First-principles data

| crystal | space group | system | theory | result | measured |
|---|---|---|---|---|---|
| AlSeCl | Pnnm, No. 58 | - | HSE06 | theoretical electronic band gap 4.68 eV | - |
| CoCrO(PO4) | C2/c, No. 15 | - | r2SCAN+U | crystal density 4.26 g/cm^3; energy relative to competing phases -2 meV per atom | - |
| cobalt monoxide | F-43m, No. 216 | - | r2SCAN+U | crystal density 5.24 g/cm^3 | CoO (NaCl structure, Fm-3m): density = 6.438 g/cm³ |
| Li3Mn4Ni4Ge4 | P-43m | - | r²SCAN | crystal density 6.66 g/cm^3; atomisation energy per atom 3.79 eV per atom; total DOS at the Fermi energy 0.26 per eV per atom | - |
| wolframite nickel(II) tungstate | - | element: H | r2SCAN+U | mean binding energy of hydrogen atoms occupying interstitial voids -0.13 eV per atom; volumetric strain ΔV/V0 due to filling with H 5.2 %; inserted H per f.u. 1 | - |
| Ac2MnFeO6 | P-1, No. 2 | - | r2SCAN+U | crystal density 8.80 g/cm^3; energy relative to competing phases 43 meV per atom | - |
| CrTiSiO5 | P-1, No. 2 | - | r2SCAN+U | V/N 10.5 Å^3/atom | - |
| LiBeAs | R3m, No. 160 | - | r²SCAN | ΔEf -0.54 eV per atom | - |
| Ti2FeCoSb2 | I-42d, No. 122 | - | PBE | max. atomic moment 1.05 Bohr magnetons; saturation magnetization 0.11 T; modulus of the electron spin polarization P(EF) 73 %; energy advantage of parallel spin alignment over the best alternative arrangement 12 meV per magnetic atom | - |
| magnesium zirconate | R-3, No. 148 | - | r²SCAN | total magnetic moment per atom 0.00 μB per atom | - |
| KMn3O6 | P21/c, No. 14 | - | r2SCAN+U | total magnetic moment per atom 0.30 μB per atom | - |
| K2AgCuF6 | Fm-3m, No. 225 | double counting: fixed, kelvin: 600 | PBEsol+DMFT at 600 K with a fixed double counting, paramagnetic | largest PM-state long-lived site magnetic moment along one axis calculated with DMFT 0.9 Bohr magnetons; maximum DMFT instantaneous local moment √⟨m_z²⟩ 0.98 Bohr magnetons | - |
| MoOsSi | Pnma, No. 62 | - | r²SCAN | compression modulus 263 GPa | - |
| Cl2·2H2O | C2, No. 5 | - | r2SCAN+D4 | theoretical electronic band gap 3.45 eV | - |
| SbAsTe2I2 | Cm | - | G0W0 with spin-orbit coupling | theoretical electronic band gap 1.11 eV | - |
| Cs2ZnSiS4 | C2, No. 5 | - | DD-r2SCANH with spin-orbit coupling | DD-r2SCANH minimum direct gap minus fundamental gap 0.04 eV | - |